Simulation summary

We ran HSE06 hybrid DFT on Hf on Al's site next to a vacancy of Al in wurtzite AlN [P63mc] (charge 0, spin 1, about Cs symmetry, nucleus: Hf with 5 N at 1.95 to 2.60 Å, part of the defect, 4.3 Å from the atom with the most spin) and found that its spin density integrated over the atom's Voronoi cell is 0.004 electrons and its d-orbital spin population in the atom's PAW sphere is 0.003 electrons.

When an O atom (of a hydroxyl; neighbours Zn at 1.98 Å (which has 5 O), Zn at 2.19 Å (5 O), In at 2.28 Å (4 O); H at 0.976 Å; 0.98 Å from the defect) at interstitial H (charge -1; as a hydroxyl; nearest metals Zn at 2.5 Å, Zn at 2.7 Å, In at 2.7 Å, In at 3.0 Å and In at 3.0 Å) in amorphous ternary oxide containing indium and zinc in a mole ratio of 2 to 1 is calculated with r²SCAN ΔSCF (remark: a learned potential made the glass; the structure isn't a minimum in HSE06; it may ionize in a larger cell; metals trap two of the electrons, and in HSE06 such forms are almost never as stable as charge +1; includes a lasting rearrangement of the glass; without the cell's charged background, about 0.2 eV higher per unit of positive charge), the O 1s core-level shift (CLS) from the mean O binding energy in the pristine film is 0.87 eV.

When the etch step (*N)(*O)2Si(NH2) + HF(g) + NH3(g) → (*N)(*O)SiF(NH2) + *OH + NH3(g) (HF breaking the Si-O back bond, with NH3 as the proton's relay) on amorphous Si2N2O with 1.7 NH2, 3.4 OH and 3.4 NH per nm² (at the Si that starts bonded to O at 1.63, O at 1.64, N at 1.71 and N at 1.72 Å, whose 1.63 Å bond breaks, 1.18 nm² cell) is calculated with RPBE//r²SCAN+rVV10 (remark: r2SCAN+rVV10 missed its lab check on barriers; a higher saddle may lie on the way; its edge-sharing tetrahedra may be unusually reactive; one patch of a glass that a learned potential made; one site of one small amorphous model; the saddle covers only a later part of the step; the saddle covers only part of the step; the surface is metastable, as it has a lower form), the reverse activation energy relative to the adsorbed products is 0.79 eV.

We ran DFT (PBEsol) on F randomly substituted for Ni in NiAl [Pm-3m] (6.1 defects per 100 lattice sites, i.e. 12% of the Ni sublattice) (remark: many defects may have changed form on relaxing) and found that its atomic RMSD from ideal lattice sites is 0.25 Å and its maximum principal strain across cells, referenced to the volume-matched perfect crystal, with an uncertainty of up to 2 percentage points is 0.5 %.

When water attack on cluster-modeled SiO2 (Si(OH)F2-OSiH3) with Si-O bond rupture in aqueous solution (microsolvated by 4 additional waters, in pure water, associative channel) is calculated with ωB97M-V/SMD//B3LYP-D4 (remark: this method missed its lab check), the gas-phase electronic contribution to the activation free energy at 25 °C is 22.3 kJ mol⁻¹, the continuum solvation contribution to the Gibbs energy of activation at 25 °C is -41.5 kJ mol⁻¹, the ΔZPE term of the free-energy barrier ΔG‡ at 25 °C is 5.9 kJ mol⁻¹, the thermal enthalpy term in the activation free energy at 25 °C is -6.1 kJ mol⁻¹ and the entropic contribution (−TΔS‡) to the Gibbs free energy of activation at 25 °C is 63.2 kJ mol⁻¹.

When an O atom (of a hydroxyl; neighbours Zn at 1.92 Å (which has 4 O), Zn at 2.02 Å (4 O), In at 2.34 Å (6 O); H at 1.031 Å; 1.03 Å from the defect) at interstitial H (charge +1; as a hydroxyl; nearest metals Zn at 2.3 Å, Zn at 2.4 Å, Zn at 2.5 Å, In at 2.6 Å and Zn at 2.7 Å) in amorphous ternary oxide containing indium and zinc in a mole ratio of 1 to 2 (1 eV broadening, energies calibrated against the measured ZnO peak) is calculated with r²SCAN with a full core hole (remark: not checked against measurements; a learned potential made the glass; includes a lasting rearrangement of the glass), the peak absorption cross section at the oxygen K edge (1st peak out of 2) is 0.98 Mb and the O K-edge XAS peak cross-section (peak 2 of 2) is 1.27 Mb.

When Al- and H-doped o-HfO2 (Pca2₁), Al on 3.12% of cation sites and H on 1.56% of anion sites (0 GPa, Hf31AlO63H quasirandom supercell, single configuration) is calculated with HSE06 hybrid DFT (remark: not checked against measurements), the computed E_gap (counting any defect levels) is 5.88 eV.

We ran rev-vdW-DF2 on the band of the bend of OH bonded to two Hf (the higher in wavenumber of 2 such; one mode per cell) at the reacting site before the step O-MoF5* + H2O → O-MoF4(OH)* + HF (earlier: MoF6 binds at O-H and loses F as HF) on HfO2(-111) (monoclinic, hydroxylated, terminal OH 2.3/nm², bridging OH 2.3/nm²) (lateral cell size 1.3 nm²) (remark: not checked against measurements; other bonds also changed, which the equation doesn't show) and found that its absolute IR intensity A per cell (E-field perpendicular to the surface) is 8.9 km/mol.